r²SCAN run on InMnTiS3 (Cmcm), neutral S-on-Ti antisite, 36-atom cell (remark: not the ground state; doubtful) finished: density of states within about 0.4 eV of the Fermi level = 0.315 states/eV per atom, spin polarisation near the Fermi level = -57.11 %, net spin moment of the cell = 25.66 μB, largest spin moment on one atom = 4.060 μB
HSE run on Pd₂PTe₃ (No. 164) finished: density of states within about 0.4 eV of the Fermi level = 0.338 states/eV per atom
r²SCAN run on Ir₃Al₄ (No. 166), neutral Al vacancy (11-fold site), 28-atom cell finished: density of states within about 0.4 eV of the Fermi level = 0.386 states/eV per atom
GGA-PBEsol run on LaMn₃Ge₂ (No. 194), Cu-on-Mn substitution (7-fold site), 4.17% Cu (remark: doubtful: the cells may differ in a second way, such as a distortion that only some of them made, so their differences needn't come from the stated change) finished: density of states within about 0.4 eV of the Fermi level = 0.834 states/eV per atom, spin polarisation near the Fermi level = -0.06 %, net spin moment of the cell = 29.57 μB, largest spin moment on one atom = 2.554 μB
GGA-PBEsol run on Y3Ir2In4 (P-6), Au substituting for Ir (next to 3 In and 6 Y), 8.33% Au finished: density of states within about 0.4 eV of the Fermi level = 0.556 states/eV per atom
rVV10 run on ZrNbTe4 (C2/m), neutral Zr-on-Nb antisite, 36-atom cell finished: density of states within about 0.4 eV of the Fermi level = 0.569 states/eV per atom
DFT-LDA run on Ba₂Au₃Si (No. 25) finished: density of states within about 0.4 eV of the Fermi level = 0.571 states/eV per atom
HSE run on TiS (No. 187), N-on-S substitution, 1 in 18 finished: density of states within about 0.4 eV of the Fermi level = 0.187 states/eV per atom
rev-vdW-DF2 run on La₈Rh₅Ag (No. 82) finished: density of states within about 0.4 eV of the Fermi level = 0.614 states/eV per atom
revTPSS run on Be₁₇Ta₂ (No. 166) finished: density of states within about 0.4 eV of the Fermi level = 0.174 states/eV per atom
r²SCAN run on Zr2Ni2P3 (P-1), Al substituting for Ni (site 1 of 2), 1 in 8 finished: density of states within about 0.4 eV of the Fermi level = 0.379 states/eV per atom
optB88-vdW run on Mg₂AuIn (No. 123), neutral Au vacancy, 32-atom cell finished: density of states within about 0.4 eV of the Fermi level = 0.347 states/eV per atom
r²SCAN run on bixbyite-type V₂O₃, Co-on-vanadium substitution (site 1 of 2), 1 in 16 finished: density of states within about 0.4 eV of the Fermi level = 0.412 states/eV per atom, spin polarisation near the Fermi level = 99.56 %, net spin moment of the cell = 32 μB, largest spin moment on one atom = 2.612 μB
HSE run on Fe2P-type Pt₂Ge (No. 189), Pd-on-Pt substitution (10-fold site), 8.33% Pd (remark: doubtful) finished: density of states within about 0.4 eV of the Fermi level = 0.209 states/eV per atom
r²SCAN run on A15 Cr₃Ge finished: density of states within about 0.4 eV of the Fermi level = 0.721 states/eV per atom
HSE run on V6IrAu (Pm-3), neutral B interstitial, 32-atom cell finished: density of states within about 0.4 eV of the Fermi level = 0.724 states/eV per atom
HSE run on Ta₂Nb₉ (No. 12) finished: density of states within about 0.4 eV of the Fermi level = 1.196 states/eV per atom
r2SCAN-L run on Zr5Te6 (P-3m1), Cl substituting for Te (site 1 of 3), 1 in 18 finished: density of states within about 0.4 eV of the Fermi level = 0.614 states/eV per atom
HSE06+D3(BJ) run on Sb₂AsS₂ (No. 12) finished: density of states within about 0.4 eV of the Fermi level = 0.010 states/eV per atom
DFT-LDA run on rock-salt TaC (No. 225) finished: density of states within about 0.4 eV of the Fermi level = 0.317 states/eV per atom
GGA-PBEsol run on Ag₇Cu₃ (No. 166), neutral Cu vacancy (12-fold site), 40-atom cell finished: density of states within about 0.4 eV of the Fermi level = 0.282 states/eV per atom
GGA-PBEsol run on PtAgCu₂ (No. 166) finished: density of states within about 0.4 eV of the Fermi level = 0.370 states/eV per atom
DFT-LDA run on CuAl₅ (No. 187), neutral Al vacancy (site 3 of 3), 24-atom cell finished: density of states within about 0.4 eV of the Fermi level = 0.413 states/eV per atom
HSE run on B2 TiRu, La-on-Ti substitution, 25% La finished: density of states within about 0.4 eV of the Fermi level = 0.287 states/eV per atom
GGA-PBEsol run on CsRbCd₂Sb₂ (No. 99) finished: density of states within about 0.4 eV of the Fermi level = 0.112 states/eV per atom, shear modulus (Hill average) = 10.49 GPa, Young's modulus (Hill average) = 26.72 GPa, elastic constant C11 = 44.04 GPa, elastic constant C12 = 9.41 GPa, elastic constant C13 = 12.42 GPa
DFT-LDA run on Ga₅AlSn (No. 123) finished: density of states within about 0.4 eV of the Fermi level = 0.402 states/eV per atom
r2SCAN+SOC run on Ni₆Zn₂N (No. 123), In-on-Zn substitution, 1 in 8 finished: density of states within about 0.4 eV of the Fermi level = 0.708 states/eV per atom
HSE run on UPtGa (No. 189), Si-on-Ga substitution, 16.7% Si finished: density of states within about 0.4 eV of the Fermi level = 0.355 states/eV per atom, spin polarisation near the Fermi level = 12.43 %, net spin moment of the cell = 14.23 μB, largest spin moment on one atom = 2.063 μB
TM run on Zr₃S₃Se₂Te (No. 156), P-on-Se substitution (site 2 of 2), 7.14% P finished: density of states within about 0.4 eV of the Fermi level = 0.221 states/eV per atom
GGA-PBEsol run on ZrNi₆Al (No. 123), neutral Ni vacancy (next to 4 Al and 8 Ni), 32-atom cell finished: density of states within about 0.4 eV of the Fermi level = 0.778 states/eV per atom
GGA-PBEsol run on PdSe (No. 194) finished: density of states within about 0.4 eV of the Fermi level = 0.537 states/eV per atom
GGA-PBEsol run on NbW₅Mo₂ (No. 139), neutral W vacancy (next to 8 W), 32-atom cell finished: density of states within about 0.4 eV of the Fermi level = 0.528 states/eV per atom